Simulation summary

formula  space group  system  functional  remark  net magnetic moment μ [μB per atom]
BiCrCl6  C2  on the lattice of BiCrBr6  rVV10  -  0.38
SnVW₂Se₈  No. 156  -  r2SCAN+rVV10  -  0.10
TiNiCo₈Nb₂  No. 156  -  r2SCAN  doubtful  0.90
MnMo₂  No. 139  -  TPSS  not the ground state  0.57
Mn₅WHf₄  No. 123  -  PBEsol  doubtful  0.18
CoPtPdNi5  P4/mmm  +1% uniaxial strain along [110]  MS0  -  0.82
VGdO₄  No. 13  on the lattice of GdTaO4  HSE12s  -  1.17
CsErCdTe3  Cmcm  -0.75% uniaxial strain along [001]  HSE06  -  0.50
AuMn₄Tb  No. 216  -  PBEsol  not the ground state  2.15
AgOsTaO₆  No. 149  +1% biaxial strain in the (0001) plane  HSE06  -  0.22
CoPd4In3  P2/m  +1.6% biaxial strain in the (001) plane  PBEsol  -  0.00
Co₃RhC  No. 221  -  SCAN+rVV10  -  1.28